zinc-blende GaAs (F-43m), Sb substituting for Ga, 1 in 16
functional: r2SCAN
a-axis lattice constant: 5.725 angstrom
mean dopant-site bond length (CN = 4): 2.753 angstrom
lattice volume change on a per-atom basis: 3.125 %